Simulation summary

a crystalline gold electrode on amorphous hafnium oxide, with 7 interfacial O atoms per nm² was studied in r2SCAN (remark: a learned potential made the glass), where its work function of the metal surface exposed by separating the interface equals 6.532 eV and its unrelaxed work of separation equals 2.432 J/m^2.